Calculated properties

r²SCAN+rVV10 gives a neutral P vacancy (site 3 of 4) in InAl2BP4 (Cm) (32-atom cell) a largest spin moment on one atom of 0.182 μB.